orthorhombic FeP2(010)/tetragonal CuGaS2(103) interface
functional: r2SCAN+rVV10 with HSE06 band edges
valence offset (film less substrate): -0.450 eV
conduction offset (film less substrate): -1.02 eV

orthorhombic SrGa2Te4(010)/trigonal MgBr2(0001) interface
functional: r2SCAN+rVV10 with HSE06 band edges
valence offset (film less substrate): 4.18 eV
conduction offset (film less substrate): -0.436 eV

Pnma Cs2S(001) on Fd-3m Si(111), fit 3
functional: r2SCAN+rVV10 with HSE06 band edges
valence offset (film less substrate): -0.840 eV
conduction offset (film less substrate): 1.26 eV

hexagonal SrPd5(10-10) on cubic CaSe(100)
functional: r2SCAN+rVV10
remark: this method failed a lab check: work of separation
work of separation: 1.32 J/m²

Rb2Np3Te6 (rubidium neptunium telluride) (No. 12)
functional: DFT-r2SCAN
formation energy: -1.4 eV/atom

orthorhombic ZnSiN2(100) on monoclinic HgCdO2(100)
functional: r2SCAN+rVV10
work of separation: 1.58 J/m²
shortest distance across: 1.68 Å
interface dipole: 0.897 eV

GaSb–CdTe0.3125S0.6875 heterointerface grown on InAs(110)
functional: HSE06+SOC
hole barrier from the first layer into the second: 1.27 eV
theoretical first layer's gap: 0.619 eV
theoretical second layer's gap: 1.28 eV

I41/a BaMoO4(001) on P4mm BaTiO3(100)
functional: r2SCAN+rVV10
work of separation: 1.16 J/m²
shortest distance across: 2.17 Å
interface dipole: -0.956 eV

BiAsO4 (P21/c)
functional: DFT-HSE06
theoretical band gap: 4.8 eV

hexagonal LaCu2(0001) on β-Zr2N2S(0001)
functional: r2SCAN+rVV10
shortest distance across: 2.40 Å
interface dipole: -1.21 eV

trigonal Ta2C(0001) on cubic CdTe(110)
functional: r2SCAN+rVV10
remark: this method failed a lab check: work of separation
work of separation: 2.09 J/m²

In0.375Ga0.625As0.5Sb0.5–GaSb heterointerface grown on GaSb(001)
functional: HSE06+SOC
electron barrier from the first layer into the second: 0.513 eV
hole barrier from the first layer into the second: -0.177 eV
theoretical first layer's gap: 0.253 eV
theoretical second layer's gap: 0.589 eV

body-centered tetragonal In(110) on cubic GaP(100)
functional: r2SCAN+rVV10
shortest distance across: 2.53 Å
interface dipole: -0.502 eV

tetragonal CdAs2(100) on cubic GaAs(111)A, lattice match 2
functional: r2SCAN+rVV10
work of separation: 1.08 J/m²
shortest distance across: 2.46 Å
interface dipole: -0.736 eV

cubic Li2AgSb(110)/hexagonal BN(0001) interface
functional: r2SCAN+rVV10 with HSE06 band edges
valence offset (film less substrate): 4.07 eV
conduction offset (film less substrate): -0.785 eV

hcp Tl(10-10) on a hexagonal WSe2(0001) substrate
functional: r2SCAN+rVV10 with HSE06 band edges
remark: this method failed a lab check: a barrier's change between two metals on one substrate
electron barrier: 0.329 eV
hole barrier: 1.09 eV

pyrite-type PdAs2(100) on orthorhombic NiSi(111)
functional: r2SCAN+rVV10
work of separation: 2.20 J/m²
shortest distance across: 2.21 Å
contact potential: 0.359 eV

CsCl-type NdZn(110) on an orthorhombic YBO3(100) substrate
functional: r2SCAN+rVV10 with HSE06 band edges
remark: this method failed a lab check: a barrier's change between two metals on one substrate; 4f levels left out
electron barrier: 2.18 eV
hole barrier: 4.93 eV

cubic La(111) on hexagonal Ti2GaC(10-10), lattice match 3
functional: r2SCAN+rVV10
work of separation: 2.03 J/m²
shortest distance across: 2.64 Å
contact potential: -0.675 eV

P63/mmc Mg(0001) on P-3m1 La2O2Se(0001), fit 3
functional: r2SCAN+rVV10 with HSE06 band edges
remark: this method failed a lab check: a barrier's change between two metals on one substrate
electron barrier: 0.651 eV
hole barrier: 2.61 eV

orthorhombic RuP2(010)/stannite Cu2CdSnTe4(101) interface
functional: r2SCAN+rVV10 with HSE06 band edges
valence offset (film less substrate): -0.834 eV
conduction offset (film less substrate): -0.300 eV

Lu on AlSb(001)
functional: r2SCAN with HSE06 band edges
remark: this method failed a lab check: a barrier's change between two contacts on one III–V crystal; this method failed a lab check: a barrier's change between two nitrides or other such compounds on Si or Ge
electron barrier: 0.826 eV
hole barrier: 0.745 eV

hexagonal Sm(0001) on orthorhombic YBO3(100)
functional: r2SCAN+rVV10
remark: this method failed a lab check: work of separation
work of separation: 1.63 J/m²

tetragonal AlInP2(100) [zincblende (110)]/rhombohedral LiRhO2(10-14) interface
functional: r2SCAN+rVV10 with HSE06 band edges
valence offset (film less substrate): 0.344 eV
conduction offset (film less substrate): -0.851 eV